an O vacancy with added H near the interface of amorphous HfO2 on amorphous SiO2, 5.5 Å into the amorphous SiO2 from interface 1 / TASK (remark: one site in one model; a metastable level in HSE06; the passivant doesn't stay bonded at the defect; the same calculation in HSE06 missed its lab check) / defect level (+3/+2) above E_V of a-HfO2: 1.81 eV
oxygen vacancy with incorporated hydrogen near the interface between amorphous HfO2 and the amorphous Al2O3 beneath it, 0.9 Å into the amorphous HfO2 from interface 1 / HISS (remark: one site in one model; includes a wider rearrangement of the stack; its depth differs with its charge; the same calculation in HSE06 missed its lab check) / defect level (+1/-1) above E_V of a-HfO2: 5.22 eV